First-principles data

Crystal, Symmetry, Case, Theory, Result, experiment
fergusonite YNbO4, C2/c, -, HSE06, calculated minimum direct band gap 5.38 eV; calculated band gap with SOC 5.24 eV, "band gap 4.1 eV, optical gap 4.4 eV (luminescence excitation spectrum)"
lead fluorobromide, P4/nmm, -, r²SCAN+rVV10, bulk elastic modulus 49 GPa, -
HfIn2O5, Cmcm, -, HSE06, calculated minimum direct band gap 4.16 eV; calculated band gap with SOC 4.05 eV, -
Cd15In3N19Zr36, P3m1, "neutral N monovacancy (VN), N-rich", r2SCAN, formation enthalpy 0.6 eV, -
Cs2Na3WAs3Se, P21/c, -, HSE06, calculated minimum direct band gap 1.29 eV; calculated band gap with SOC 1.28 eV, -
Mg4CdTe5, I-4, (130) surface, r²SCAN+rVV10, surface energy γ 0.5 J/m², -
Ga3Mg3Ni(2 0 -1) surface, C2/m, spin-restricted, r2SCAN, work function 3.8 eV, -
HgSe2W, P63/mmc, -, r²SCAN+rVV10, ρ 10.00 g/cm^3; energy relative to the most stable decomposition products 26 meV/atom; cohesive energy 4.07 eV per atom, -
Cs2Ir7Si7Th3, Amm2, -, r²SCAN+rVV10, calculated energy gap 0.0 eV, -
InSe3, P1, -, HSE06, calculated energy gap 1.4 eV, -
C16Hf15W, Im-3m, -, r2SCAN, modulus of rigidity (G) 205 GPa; modulus of elasticity 485 GPa, -
thulium(III) iodide, Cmcm, -, r²SCAN+rVV10, bulk elastic modulus 14 GPa, -